First-principles data

Within r²SCAN, an In atom (bonded to 4 O; 3.51 Å from the defect) at interstitial H (charge -1; as H on metal; nearest metals In at 1.7 Å, Ga at 1.9 Å, Ga at 2.9 Å, In at 3.4 Å and In at 3.5 Å) in am-InGaZnO₄ (remark: such values missed their lab check, which had only other elements; a learned potential made the glass; usually not the lowest form at this charge) is found to have a ¹¹⁵In quadrupolar coupling constant C_Q of 255 MHz and a quadrupolar asymmetry of 0.72.